Computed values

WMoSSe3 in P3m1 (-0.8% uniaxial strain along [11-20]) was studied in PBE+D3(BJ), where its volume per atom equals 19.1 Å³ per atom.

Within rev-vdW-DF2, orthorhombic Pb4SSe2Te in Pmm2 (-1.5% (001) biaxial strain) is found to have a volume per atom of 29.5 Å³ per atom.